{"formula": "ScIn₃C₃", "sg": "P6₃/mmc, hexagonal", "xc": "r2SCAN", "density [g/cm³]": 6.526, "mean distance to the nearest neighbour [Å]": 2.277, "lattice constant a [Å]": 3.658, "lattice constant c [Å]": 18.68, "mean distance from the In site to its first shell of neighbours [Å]": 2.274}
{"formula": "UNi5", "sg": "F-43m", "case": "+1% biaxial strain in the (001) plane", "xc": "r2SCAN", "density [g/cm³]": 11.66, "mean distance to the nearest neighbour [Å]": 2.484, "shortest distance from U to its first shell of neighbours [Å]": 2.760, "longest distance from U to its first shell of neighbours [Å]": 2.908, "strain normal to the (001) plane [%]": -1.102, "lab value": "unstrained UNi5 (face-centered cubic, F-43m): density 11.31 g/cm³"}
{"formula": "YZrPt6", "sg": "P4/mmm", "xc": "r2SCAN", "density [g/cm³]": 16.78, "mean distance to the nearest neighbour [Å]": 2.833, "lattice constant a [Å]": 4.060, "lattice constant c [Å]": 8.111, "mean distance from the Zr site to its 12 nearest neighbours [Å]": 2.837}
{"formula": "Pd₄AgAu₂", "sg": "C2, monoclinic", "case": "C2 order", "xc": "r2SCAN", "density [g/cm³]": 13.75, "mean distance to the nearest neighbour [Å]": 2.808, "lattice constant a [Å]": 4.896, "lattice constant b [Å]": 19.87, "lattice constant c [Å]": 4.895, "β of the conventional cell [°]": 109.8}
{"formula": "HfZr₂CrC₄", "sg": "P-1, triclinic", "case": "P-1 order", "xc": "r2SCAN", "density [g/cm³]": 8.001, "mean distance to the nearest neighbour [Å]": 2.242, "lattice constant a [Å]": 5.579, "lattice constant b [Å]": 6.456, "lattice constant c [Å]": 6.456}
{"formula": "ScCr₂B₆", "sg": "P6/mmm, hexagonal", "xc": "r2SCAN", "density [g/cm³]": 4.654, "mean distance to the nearest neighbour [Å]": 1.948, "lattice constant a [Å]": 5.231, "lattice constant c [Å]": 6.440, "mean distance from the Cr site to its 12 nearest neighbours [Å]": 2.337}
{"formula": "Mn₈Sn", "sg": "I4/mmm, tetragonal", "xc": "r2SCAN", "density [g/cm³]": 8.913, "mean distance to the nearest neighbour [Å]": 2.318, "lattice constant a [Å]": 7.618, "lattice constant c [Å]": 3.584, "mean distance from the Mn site to its 12 nearest neighbours [Å]": 2.526}
{"formula": "CsCl-type CuY", "xc": "PBEsol", "density [g/cm³]": 6.308, "mean distance to the nearest neighbour [Å]": 2.965, "lattice constant a [Å]": 3.424, "mean distance from the Cu site to its 8 nearest neighbours [Å]": 2.965, "lab value": "a = 3.477 Å (CsCl type)"}
{"formula": "Fe₃Au₂", "sg": "P4/mmm, tetragonal", "xc": "PBEsol", "density [g/cm³]": 13.54, "mean distance to the nearest neighbour [Å]": 2.633, "lattice constant a [Å]": 2.762, "lattice constant c [Å]": 18.05, "mean distance from the Au site to its 12 nearest neighbours [Å]": 2.736}
{"formula": "BaSnHf₂O₆", "sg": "Fm-3m, cubic", "xc": "HSE06", "density [g/cm³]": 8.253, "mean distance to the nearest neighbour [Å]": 2.245, "lattice constant a [Å]": 8.294, "mean distance from the Sn site to its 12 nearest neighbours [Å]": 2.933}
{"formula": "BaWO3", "sg": "Pm-3m", "xc": "PBEsol", "density [g/cm³]": 9.411, "mean distance to the nearest neighbour [Å]": 2.178, "lattice constant a [Å]": 4.024, "mean distance from the Ba site to its 12 nearest neighbours [Å]": 2.845}
{"formula": "δ-TiH2", "sg": "Fm-3m", "case": "-1% uniaxial strain along [110]", "xc": "r2SCAN", "density [g/cm³]": 3.863, "mean distance to the nearest neighbour [Å]": 1.907, "shortest distance from Ti to its first shell of neighbours [Å]": 1.907, "longest distance from Ti to its first shell of neighbours [Å]": 1.916, "mean transverse strain [%]": 0.596, "lab value": "unstrained TiH2 (fcc, Fm-3m): density 3.752 g/cm³"}
{"formula": "C₁₂H₈AgN₅S₃", "sg": "C2, monoclinic", "xc": "r2SCAN+D3(BJ)", "density [g/cm³]": 1.938, "mean distance to the nearest neighbour [Å]": 1.264, "lattice constant a [Å]": 29.56, "lattice constant b [Å]": 5.815, "lattice constant c [Å]": 4.272, "β of the conventional cell [°]": 95.89}
{"formula": "MnLi₂SiTe₄", "sg": "I-42m, tetragonal", "xc": "PBEsol", "density [g/cm³]": 4.374, "mean distance to the nearest neighbour [Å]": 2.592, "lattice constant a [Å]": 6.040, "lattice constant c [Å]": 12.64, "mean distance from the Mn site to its 4 nearest neighbours [Å]": 2.697}
{"formula": "Fe3Sn", "sg": "P63/mmc", "xc": "PBEsol", "density [g/cm³]": 9.012, "mean distance to the nearest neighbour [Å]": 2.497, "lattice constant a [Å]": 5.351, "lattice constant c [Å]": 4.253, "mean distance from the Sn site to its 12 nearest neighbours [Å]": 2.696, "lab value": "a = 5.458, c = 4.361 Å (Ni3Sn type (D0_19), X-ray diffraction)"}
{"formula": "ordered Mo₁.₅W₀.₅TiC₃", "sg": "P-3m1, trigonal", "xc": "r2SCAN", "density [g/cm³]": 8.634, "mean distance to the nearest neighbour [Å]": 2.164, "lattice constant a [Å]": 3.061, "lattice constant c [Å]": 15.16, "mean distance from the Mo site to its 6 nearest neighbours [Å]": 2.183}
{"formula": "Cd₂InSbO₆", "sg": "R3, rhombohedral", "xc": "r2SCAN", "density [g/cm³]": 7.351, "mean distance to the nearest neighbour [Å]": 2.055, "lattice constant a [Å]": 5.561, "mean distance from the Cd site to its 6 nearest neighbours [Å]": 2.371, "lab value": "Cd2InSbO6 (rhombohedral Mg3TeO6 type, R-3): density 7.01 g/cm³ (X-ray density)"}
{"formula": "D03 trimanganese silicide", "xc": "r2SCAN", "density [g/cm³]": 6.585, "mean distance to the nearest neighbour [Å]": 2.509, "lattice constant a [Å]": 5.795, "mean distance from the Mn site to its 8 nearest neighbours [Å]": 2.509, "lab value": "density 6.6 g/cm³ (cubic), a = 5.728 Å (DO3, powder, X-ray diffraction)"}
{"formula": "LiCd₂GaS₄", "sg": "I-4, tetragonal", "xc": "PBEsol", "density [g/cm³]": 4.049, "mean distance to the nearest neighbour [Å]": 2.358, "lattice constant a [Å]": 5.595, "lattice constant c [Å]": 11.26, "mean distance from the S site to its 4 nearest neighbours [Å]": 2.432}
{"formula": "Mg₂MnCdSeTe₃", "sg": "Pm, monoclinic", "xc": "HSE06", "remark": "not the ground state", "density [g/cm³]": 4.398, "mean distance to the nearest neighbour [Å]": 2.695, "lattice constant a [Å]": 7.318, "lattice constant b [Å]": 4.493, "lattice constant c [Å]": 7.782, "β of the conventional cell [°]": 90.17}
{"formula": "Cd6Hg2Se5Te3", "sg": "P3m1", "xc": "r2SCAN", "density [g/cm³]": 6.127, "mean distance to the nearest neighbour [Å]": 2.707, "lattice constant a [Å]": 4.461, "lattice constant c [Å]": 29.15, "mean distance from the Hg site to its 4 nearest neighbours [Å]": 2.735}
{"formula": "scheelite-type lutetium(III) phosphate", "xc": "HSE06", "density [g/cm³]": 7.126, "mean distance to the nearest neighbour [Å]": 1.670, "lattice constant a [Å]": 4.772, "lattice constant c [Å]": 11.05, "mean distance from the P site to its 4 nearest neighbours [Å]": 1.541, "lab value": "LuPO4 (I41/amd): density 6.53 g/cm³"}
{"formula": "Sc₂AlBN₄", "sg": "Pm, monoclinic", "xc": "r2SCAN", "density [g/cm³]": 3.712, "mean distance to the nearest neighbour [Å]": 1.773, "lattice constant a [Å]": 4.622, "lattice constant b [Å]": 3.052, "lattice constant c [Å]": 5.831, "β of the conventional cell [°]": 92.12}
{"formula": "Cd2Mg2Se3Te", "sg": "P3m1", "xc": "r2SCAN", "density [g/cm³]": 4.545, "mean distance to the nearest neighbour [Å]": 2.642, "lattice constant a [Å]": 4.358, "lattice constant c [Å]": 14.17, "mean distance from the Mg site to its 4 nearest neighbours [Å]": 2.635}
{"formula": "Ta2NbMo6", "sg": "C2/m", "xc": "r2SCAN", "density [g/cm³]": 11.65, "mean distance to the nearest neighbour [Å]": 2.742, "lattice constant a [Å]": 13.19, "lattice constant b [Å]": 4.506, "lattice constant c [Å]": 5.304, "β of the conventional cell [°]": 111.2}
{"formula": "Zn₅HgS₆", "sg": "P1, triclinic", "xc": "r2SCAN", "density [g/cm³]": 5.344, "mean distance to the nearest neighbour [Å]": 2.360, "lattice constant a [Å]": 3.841, "lattice constant b [Å]": 6.578, "lattice constant c [Å]": 9.601, "mean distance from the S site to its first shell of neighbours [Å]": 2.411}
{"formula": "La₄Ag₂MgGa", "sg": "R-3m, rhombohedral", "xc": "r2SCAN", "density [g/cm³]": 6.295, "mean distance to the nearest neighbour [Å]": 3.212, "lattice constant a [Å]": 5.411, "lattice constant c [Å]": 27.01, "mean distance from the Mg site to its 14 nearest neighbours [Å]": 3.517}
{"formula": "Na2TeO4", "sg": "I4/mmm", "xc": "PBEsol", "density [g/cm³]": 4.288, "mean distance to the nearest neighbour [Å]": 2.000, "lattice constant a [Å]": 3.912, "lattice constant c [Å]": 12.02, "mean distance from the Na site to its 9 nearest neighbours [Å]": 2.691, "lab value": "Na2TeO4 (orthorhombic, Pbcn): density 4.28 g/cm³ (measured density)"}
{"formula": "Zn2SSe", "sg": "I-42d", "xc": "PBEsol", "density [g/cm³]": 4.835, "mean distance to the nearest neighbour [Å]": 2.354, "lattice constant a [Å]": 5.498, "lattice constant c [Å]": 10.99, "mean distance from the Zn site to its 4 nearest neighbours [Å]": 2.381}
{"formula": "Ru₄Ni₅", "sg": "I4/mmm, tetragonal", "xc": "r2SCAN", "density [g/cm³]": 10.80, "mean distance to the nearest neighbour [Å]": 2.537, "lattice constant a [Å]": 7.650, "lattice constant c [Å]": 3.667, "mean distance from the Ru site to its 12 nearest neighbours [Å]": 2.569}
{"formula": "C₈H₄F₂O₂", "sg": "C2/c, monoclinic", "xc": "r2SCAN+D3(BJ)", "density [g/cm³]": 1.530, "mean distance to the nearest neighbour [Å]": 1.212, "lattice constant a [Å]": 18.33, "lattice constant b [Å]": 3.562, "lattice constant c [Å]": 13.51, "β of the conventional cell [°]": 123.2}
{"formula": "iron(III) arsenate (FeAsO₄)", "sg": "I4₁/a, tetragonal", "case": "at 6 GPa", "xc": "r2SCAN", "density [g/cm³]": 5.657, "mean distance to the nearest neighbour [Å]": 1.755, "mean distance from the As site to its 8 nearest neighbours [Å]": 2.172, "lab value": "FeAsO4 (monoclinic, P21/c) at ambient pressure: density 4.32 g/cm³ (single crystal, specific gravity)"}